Computed values

Q: What does GGA-PBE give for tetragonal AlRuLa2O6 in I4/m (ε_[001] = -1.2%, uniaxial)?
A: The total magnetic moment per atom is 0.10 μB/atom.